DFT-PBE gives ordered W<sub>0.5</sub>Mo<sub>0.5</sub>N (P-3m1) (+1% equibiaxial strain in (0001)) a mean density of states in a window of roughly ±0.2 eV centred on E<sub>F</sub> of 0.456 states/eV per atom, an average v<sub>F</sub> of 7.048 10⁵ m/s, an energy relative to the unstrained structure of 4.065 meV per atom and a ⟨σ<sub>∥</sub>⟩ (tension positive) of 6.243 GPa.

revPBE predicts that L12 Pd<sub>3</sub>Au (Pm-3m) has a mean density of states in a window of roughly ±0.2 eV centred on E<sub>F</sub> of 1.271 states/eV per atom and an average v<sub>F</sub> of 2.815 10⁵ m/s.

DFT (LDA) gives Pb<sub>2</sub>HfNbS<sub>6</sub> (Pmm2) (remark: doubtful) a mean density of states in a window of roughly ±0.2 eV centred on E<sub>F</sub> of 0.261 states/eV per atom.

DFT-PBE predicts that YHf<sub>2</sub>Ta (Pmm2) has a mean density of states in a window of roughly ±0.2 eV centred on E<sub>F</sub> of 0.967 states/eV per atom.

DFT-PBE predicts that Ga<sub>4</sub>N (P-43m) (at the lattice parameters of Fe<sub>4</sub>N) has a mean density of states in a window of roughly ±0.2 eV centred on E<sub>F</sub> of 0.430 states/eV per atom.

DFT-PBEsol gives VNbO<sub>4</sub> (Cmmm) (+1% equibiaxial strain in (001)) a mean density of states in a window of roughly ±0.2 eV centred on E<sub>F</sub> of 0.523 states/eV per atom, a spin polarization ratio near the Fermi energy of 81.43 %, a largest atomic spin magnetic moment of 1.468 Bohr magnetons, an energy relative to the unstrained structure of 2.341 meV per atom and a ⟨σ<sub>∥</sub>⟩ (tension positive) of 3.711 GPa.

LDA+SOC predicts that CuGeAl<sub>2</sub>Te<sub>5</sub> (P3m1) (remark: doubtful) has a mean density of states in a window of roughly ±0.2 eV centred on E<sub>F</sub> of 0.422 states/eV per atom.

DFT-r2SCAN gives Ru<sub>3</sub>Ir (Pmm2) (-0.75% equibiaxial strain in (010)) a mean density of states in a window of roughly ±0.2 eV centred on E<sub>F</sub> of 0.782 states/eV per atom, an average v<sub>F</sub> of 6.043 10⁵ m/s, an energy relative to the unstrained structure of 3.814 meV per atom and a ⟨σ<sub>∥</sub>⟩ (tension positive) of -5.832 GPa.

RPBE predicts that an atomically thin sheet of ZrSnSe<sub>4</sub> (uniaxially strained in-plane by +4.8%, normal to a shortest lattice vector) has a mean density of states in a window of roughly ±0.2 eV centred on E<sub>F</sub> of 0.233 states/eV per atom, an energy relative to the unstrained structure of 13.39 meV per atom and a uniaxial stress (tension positive) of 2.045 N/m.

RPBE gives RhNiAl<sub>2</sub> (P4/mmm) (-2.4% equibiaxial strain in (001)) a mean density of states in a window of roughly ±0.2 eV centred on E<sub>F</sub> of 0.408 states/eV per atom, an average v<sub>F</sub> of 4.943 10⁵ m/s, an energy relative to the unstrained structure of 6.946 meV per atom and a ⟨σ<sub>∥</sub>⟩ (tension positive) of -3.635 GPa.

DFT-PBE gives Mg<sub>2</sub>PbBiBr<sub>3</sub> (P4/mmm) a mean density of states in a window of roughly ±0.2 eV centred on E<sub>F</sub> of 0.143 states/eV per atom.

GFN1-xTB (tight binding) predicts that CGe<sub>2</sub>Si<sub>5</sub> (R3m) has a mean density of states in a window of roughly ±0.2 eV centred on E<sub>F</sub> of 0.082 states/eV per atom.